Computed values

H3PO4-induced Sn–N bond rupture in the oxidized tin nitride surface model Sn(OH)3-NHSn(OH)3 under aqueous conditions (3 extra explicit H2O, [etchant] = 1 M, incoming ligand coordinates to the metal first) was studied in r2SCAN-D4/SMD//B3LYP-D4 (remark: this method missed its lab check; includes the metal's uptake of water; the metal may hold too few waters; forms with a further bridge, which can be much lower, were left out), where its Gibbs free energy of association of the separated reactants into the reactant complex at 25 °C equals -130.3 kJ/mol, its ΔG_TS1 referenced to the separate reactants (Sn–O bond making and H transfer, T = 25 °C) equals -120.6 kJ/mol and its ΔG(separated reactants → product complex) at 25 °C equals -167.1 kJ/mol.
the reaction CH3OH* → CH2OH* + H* on Ru(10-15) precovered with 2.2 tmm per nm² (1.35 nm² cell, tmm: trimethylenemethane) was studied in rev-vdW-DF2 (remark: the layer has a lower arrangement that the search missed; the barrier may be far too high, as the path may not begin at the reactant's lowest pose; counts from the reactant's rearranged layer; the top may be too high, as its layer is in a higher form than the reactant's; the search may have missed a lower arrangement of the layer), where its C-H bond length in the transition state (breaking bond) equals 1.42 angstrom, its imaginary frequency of the transition state (magnitude, rigid slab) equals 850 1/cm, its q_Bader(ads) at the TS equals -0.15 e and its ZPVE correction to the forward barrier height equals -0.15 eV.
Within LC-ωPBE-D3(BJ)/SMD//B3LYP-D4, the Si-O bond-cleavage reaction of Si((CH2)3NH2)(OH)2-OSiH3 with H3PO4 in aqueous medium (cluster model of low-k film or silane monolayer) (1 M etchant, 3 more waters treated explicitly, associative channel) (remark: this method missed its lab check; in ωB97M-V/SMD it lies below a neighboring minimum, so is no barrier from that side) is found to have a free energy of the Si–O bond-forming transition state TS1 relative to the isolated reactants at 25 °C of 9.2 kJ/mol.
a-La2O3/a-HfO2 interface with a nearby oxygen vacancy (4-coordinated site (all La) in amorphous La2O3, 3.5 Å away from interface 1) was studied in HSE06 (remark: one site in one model; a metastable level; the glass itself may hold the carrier; includes a wider rearrangement of the stack; not converged with the cell's size; this method missed its lab check; includes rebonding), where its vertical transition level relative to the a-La2O3 valence band maximum, q = +1 → 0 equals 4.80 eV, its reorganization energy in the final charge state, q = +1 → 0 equals 0.85 eV, its vertical transition level relative to the a-La2O3 valence band maximum, q = 0 → +1 equals 3.21 eV, its reorganization energy in the final charge state, q = 0 → +1 equals 0.74 eV and its ΔQ = (Σ mi ΔR_i²)^½ between charge states +1 and 0 equals 4.0 amu^½ Å.
Within optB88-vdW on rev-vdW-DF2 geometries, an ordered monolayer of the amine C4H11N (R-NH2 → RNH2*, R = butyl) on bare tetragonal SrTiO3(001), SrO-ended (molecular coverage 4.95 nm⁻², 3 per periodic cell) (remark: not checked against measurements) is found to have an energy change per molecule on reaction of the gas with the uncoated surface (negative if energy is released) of -1.20 eV.
An O atom (bonded to 2 Ga and 1 Zn; 3.09 Å from the defect) at an O vacancy (charge +2; the missing O was bonded to 2 Ga and 2 Zn; nearest metals Ga at 2.1 Å, Zn at 2.2 Å, Ga at 2.4 Å, Ga at 3.5 Å and Zn at 3.5 Å) in amorphous Ga-Zn oxide (Ga:Zn = 2:1) was studied in HSE06 on r2SCAN geometries (remark: such values missed their lab check; a learned potential made the glass; includes a lasting rearrangement of the glass; the sign means little, as η is near 1), where its ¹⁷O QCC (C_Q) equals -4.92 MHz.
Substitutional Rh solute on the Co site at the core of a basal-slip ⟨a⟩ edge dislocation in cobalt (Co) [P6_3/mmc] (slip vector 1/3⟨11-20⟩, slip plane (0001), line sense along ⟨1-100⟩, linear defect density 1 per 8.7 Å) was studied in RPBE, where its Rh nearest-neighbour distance at the dislocation core equals 2.51 angstrom, its q_Löwdin(Rh) at the dislocation core equals -0.16 e, its m_Hirshfeld(Rh) at the dislocation core equals 0.65 μ_B, its lowest-energy site to core center distance equals 4.3 angstrom and its excess Voronoi volume of the lowest-energy site, evaluated in the undecorated dislocation core equals 6.7 %.
the reactant complex of the gas-phase protolysis PtF6 + PH3 → Pt(PH2)F5 + HF (triplet) was studied in PBE0-D3(BJ)//ωB97X-D3(BJ) (remark: not checked against measurements; strong spin-orbit coupling is left out), where its relative enthalpy ΔH at 298 K (isolated reactants taken as zero) equals -168.3 kJ/mol.
gaseous Co(CO)3(NO) (name: tricarbonyl(nitrosyl)cobalt) was studied in G0W0@ωB97X-D3(BJ)//ωB97X-D3(BJ) (remark: not checked against measurements; spin-contaminated), where its ionisation energy of occupied level 7, counted from the highest, degenerate levels grouped equals 15.4 eV, its ionisation energy of occupied level 8, counted from the highest, degenerate levels grouped equals 15.4 eV, its ionisation energy of occupied level 9, counted from the highest, degenerate levels grouped equals 16.3 eV, its ionisation energy of occupied level 10, counted from the highest, degenerate levels grouped equals 16.4 eV, its ionisation energy of occupied level 11, counted from the highest, degenerate levels grouped equals 16.7 eV and its ionisation energy of occupied level 12, counted from the highest, degenerate levels grouped equals 17.1 eV.
Within ωB97M-V//r2SCAN+rVV10, the reaction LaH* + Cl* + H2(g) → LaH2* + HCl(g) at a top La atom (originally bonded to 8 Cl) on (10-10) LaCl3 surface (simulation cell with a 1.96 nm² cross-section parallel to the surface) (remark: not checked against measurements) is found to have a reaction energy of ligand uptake of 2.28 eV.
Within PBEsol ΔSCF on r2SCAN+rVV10 geometries, a surface Zn atom (bonded to O and 2 F, and to N of the adsorbate; 0.2 Å below the adsorbate-free surface's top heavy atom) beside intact adsorbed SiMe2(NMe2)2 on fluorinated wurtzite ZnO(10-10) (F coverage 11.9 nm⁻²) (adsorption density 0.75 nm⁻²) (remark: its lab check passed, but had no case like this; the surface is metastable, as it has a lower form; its calibration, in a metal, may not carry over; a bond of the surface opens) is found to have an EB(Zn 2p3/2) (adsorbate-free surface E_vac = 0, calibrated to one experimental line) of 1027.62 eV.
Within RPBE, substitutional W on the Al site at the Al3Sc(111)/Ti(0001) coincidence interface (areal solute density 1/0.87 nm⁻², commensurate 1:4 surface cells, θ = 0°, ε(Ti) = -1.6%, -1.6%) (remark: the same calculation in r2SCAN missed its lab check; an idealized interface, with no sites tried inside the Ti; the conductor would break within itself first) is found to have a Rice-Wang ΔW_sep per solute, solute retained on the cleaved Ti surface (< 0 embrittling) of 2.25 eV.
Within HISS, F(i)–Cl(C) in 4H-silicon carbide (at the k site of C, total magnetic moment 0 μ_B for q = +2 and 1 μ_B for q = +1) (remark: such barriers missed their lab check, and real ones can be far lower) is found to have a classical hole trapping barrier from configuration-coordinate potential energy curves, defect charge +1 before capture of 1.75 eV and an activation barrier for capture of a hole at charge +1, Marcus model of 1.68 eV.
Si(111) terminated with 1 ML H (one per top Si atom) and loaded with 2.6 HCl/nm² (simulation cell with a 1.15 nm² cross-section parallel to the surface) was studied in r2SCAN+rVV10 (remark: a rebuilt layer, which a real surface needn't reach), where its Bader charge before modification (mean), lifted surface Si bonded to 3 added Cl equals -0.01 e, its ⟨d_Si–Si⟩ of intact back bonds prior to surface modification (lifted surface Si bearing 3 added Cl) equals 2.346 angstrom and its mean interatomic distance r(Si–Si) in the intact back bonds once the surface is modified, for a lifted surface Si with 3 added Cl attached equals 2.338 angstrom.
Os on P's site in MoP [P-6m2] (rich limits set by the pure elements or spontaneous vacancies, ignoring other compounds) was studied in optB86b-vdW on r2SCAN geometries (remark: not checked against measurements), where its dissolution energy of Os from bulk Os (Mo-rich) equals 3.58 eV and its dissolution energy of Os from bulk Os (P-rich) equals 4.96 eV.
Within r2SCAN, Y on Hf's site next to interstitial H in monoclinic HfO2 [P21/c] (net spin 1 μB at charge -1 and 0 μB at charge -2, in a metastable form at charge -1) (remark: one charge is never the lowest (negative U); the pair isn't bound at some charges; the host also self-traps holes; such barriers missed their lab check, and real ones can be far lower) is found to have an activation barrier for capture of a hole at charge -2, Marcus model of 0.02 eV.
Sc on In's site in ZnInGaO4 [R3m] (ordered model, neutral, 1e20 defects/cm³) was studied in PBEsol (partly with r2SCAN force constants) + T-matrix and Boltzmann transport (remark: the same calculation in r2SCAN missed its lab check; the real, disordered material conducts heat much less well), where its avg. phonon-defect scattering rate (ΔIFC only, f = 0.5 THz) equals 0.00025 ns⁻¹, its avg. phonon-defect scattering rate (ΔIFC only, f = 1 THz) equals 0.0047 ns⁻¹, its avg. phonon-defect scattering rate (ΔIFC only, f = 1.5 THz) equals 0.037 ns⁻¹, its avg. phonon-defect scattering rate (ΔIFC only, f = 2 THz) equals 8.7 ns⁻¹ and its avg. phonon-defect scattering rate (ΔIFC only, f = 3 THz) equals 7.7 ns⁻¹.
Within RPBE//rev-vdW-DF2, Al(N(CH3)2)2Cp adsorbed on Al/Cu-terminated θ-CuAl2(101) (remark: the same calculation in rev-vdW-DF2 missed its lab check; the surface itself rearranges) is found to have a ΔEf (reference: Al(N(CH3)2)2Cp gas) of -0.45 eV and a formation energy referenced to solid Al and gas-phase CH4, NH3 and H2 of 10.51 eV.
Within rev-vdW-DF2, the reaction Ti(CH3NCH2)* → Ti* + CH3NCH2* on Si/Ti-terminated C54-TiSi2(131) (axes a < b < c) (remark: this method puts whole depositions too far uphill) is found to have a reaction energy with each species adsorbed separately of 0.35 eV.
InAlP2, P-4m2 phase, with 6.25% of P replaced by Se (1.4 × 10^21 cm^-3) (ordered alloy, periodic array of neutral dopants, at the undoped r2SCAN lattice, site symmetry mm2) was studied in r2SCAN (remark: not checked against measurements), where its mean nearest-neighbour distance of selenium equals 2.630 angstrom, its d_min(Se–NN) equals 2.526 angstrom, its maximum nearest-neighbour distance of Se equals 2.734 angstrom, its Se off-centering distance equals 0.00 angstrom and its mean nearest-neighbour distance at the substitution site in the pristine host equals 2.463 angstrom.
SiCl2F* → SiClF* + Cl* on the Mo/Si-terminated (110) surface of tetragonal MoSi2 was studied in optB88-vdW//rev-vdW-DF2 (remark: the same calculation in rev-vdW-DF2 missed its lab check), where its intrinsic activation energy of the surface step, from the adsorbed reactant equals 0.02 eV.
Within transition-state theory on PBEsol, a single Fe atom adsorbed on Rh(110) (remark: the same calculation in r2SCAN+rVV10 missed its lab check on barriers; the prefactor is assumed, and may be tenfold off) is found to have a kex per path, adatom ↔ surface atom (T = 25 °C) of 0.052 s⁻¹, a kex per path, adatom ↔ surface atom (T = 100 °C) of 29 s⁻¹, a kex per path, adatom ↔ surface atom (T = 250 °C) of 40000 s⁻¹ and a kex per path, adatom ↔ surface atom (T = 400 °C) of 2.2e+06 s⁻¹.
Within r2SCAN on HSE06 geometries, Cu replacing B in cubic BN [#216] (charge +1, spin 3/2, about Td symmetry, nucleus: B with 4 N at 1.55 to 1.57 Å, 4.44 Å from the atom with the most spin, mean of 12 alike) is found to have an e²qQ/h for ¹¹B of -0.14 MHz and a spin density integrated over the atom's Voronoi cell of -0.002 electrons.
An In atom (bonded to 4 O; to 5 O without the defect; 3.39 Å from the defect) at an O vacancy (charge +2; the missing O was bonded to 2 In and 1 Zn; nearest metals Zn at 2.1 Å, In at 2.5 Å, In at 2.5 Å, Zn at 2.6 Å and In at 3.4 Å) in amorphous indium zinc oxide with an atomic In:Zn ratio of 5:1 was studied in r2SCAN (remark: not checked against measurements; a learned potential made the glass; without the cell's charged background, about 0.2 eV higher per unit of positive charge; with the core hole its sign may differ), where its initial-state indium 1s core-electron binding energy minus its mean value in the film without defects equals 0.24 eV and its initial-state ΔBE(In 1s) vs. the same atom without the defect equals -0.12 eV.
A Zr atom (in C2H6NZr; bonded to N, and to 4 O of the surface) of the adsorbed product of the step O-H* + (O)2Zr(NMe2)2* → (O)3Zr(NMe2)* + HNMe2 (earlier: Zr(NMe2)4 binds at O-H and loses NMe2 as HNMe2, then the grafted group loses NMe2 as HNMe2 to another O-H) on hydroxylated monoclinic ZrO2(-111) surface (4.5 bridging OH/nm²) (adsorption density 0.75 nm⁻²) was studied in PBEsol ΔSCF on r2SCAN+rVV10 geometries (remark: not checked against measurements; the product may have lower forms; less sure for a transition metal in a compound), where its Zr 3d5/2 core-level shift vs. Zr bonded to 4 N in gas-phase Zr(NMe2)4 equals -0.20 eV.
TS3 for Si-O bond rupture in Si(OH)3-OSi(OH)2F, a cluster representing SiO2, by HF together with H3O⁺ in aqueous solution (3 further explicit waters, etchant at 1 mol/L, its parts already together, associative path; at this point: Si-O breaks and H transfer) was studied in B3LYP-D4/C-PCM, where its length of the Si–O bond to the leaving group equals 1.982 angstrom and its magnitude of the imaginary frequency ν‡ equals 320 1/cm.
Within ωB97M-V//ωB97X-D3(BJ), the gas-phase dissociative ionization e⁻ + Mo(C2Me2)(CO)5 → Mo(CO)5 + MeC≡CMe⁺ + 2 e⁻ (C2Me2: 2-butyne) (remark: not checked against measurements) is found to have a thermodynamic threshold energy at 0 K of 10.31 eV.
Within HISS, a Co(Mg) center in magnesium oxide (MgO) (total spin moment of 0 μB in the +1 charge state and 1 μB in the 0 charge state, with a metastable structure in the 0 charge state) (remark: the spin is unsure; a lower electronic state was found) is found to have a ΔQ in the one-dimensional configuration coordinate diagram (+1/0) of 1.50 amu^½ Å and a maximum ionic displacement between the +1 and 0 charge states of 0.16 angstrom.
a perovskite superlattice with SrTiO3 and SrHfO3 layered parallel to the (001) plane (2 and 2 cation planes in turn, stress-free, space group Pmc21, pseudocubic axes a ≤ b, single domain at 0 K and fixed strain) was studied in LDA (remark: the same calculation in r2SCAN+rVV10 missed its lab check; the cell is polar, so this may be a frozen ferroelectric's response; omits the quantum motion that keeps real SrTiO3 non-polar), where its Tr(ε_static)/3 equals 40.0, its total (electronic + ionic) out-of-plane dielectric constant equals 45.9, its static relative permittivity along the a axis equals 37.1, its static εr along b equals 37.1 and its εc(0) equals 45.9.
The reaction Al* + 3 F* + Hdmae(g) → Al vacancy + AlF2(dmae)(g) + HF(g) (dmae = 2-dimethylaminoethoxide) at a top Al atom (originally bonded to 3 F and 3 O) on fluorinated α-Al2O3(0001), with 10.2 F per nm² (in a rebuilt form of the surface, 1.37 nm² cell) was studied in HSE06-D3(BJ)//r2SCAN+rVV10 (remark: r2SCAN+rVV10 missed its lab check on which materials etch; the surface has many rebuilt forms, and lower ones may exist), where its overall reaction energy per removed atom equals 3.68 eV.
a Si vacancy near the interface of SiO2 on Si(111) (1.9 Å into the Si from interface 1, at a site bonded to 4 Si, Fermi level at the VBM of Si, against Si) was studied in r2SCAN (remark: one site in one model; a lower electronic state wasn't relaxed; not checked against measurements), where its formation energy, charge state +2 equals 3.39 eV.
A Ga atom (bonded to 3 O and 1 H; to 4 O without the defect; 1.70 Å from the defect) at an O vacancy holding two H (charge +2; as one H on metal and a hydroxyl; the missing O was bonded to 2 Ga and 1 Zn; nearest metals Ga at 1.8 Å, Ga at 1.9 Å, Zn at 2.6 Å, Zn at 3.2 Å and Ga at 3.4 Å) in a-In–Ga–Zn–O with cation ratio In:Ga:Zn = 1:3:6 was studied in LAK on r2SCAN geometries (remark: such values missed their lab check; a learned potential made the glass), where its C_Q(⁷¹Ga) equals 18.8 MHz.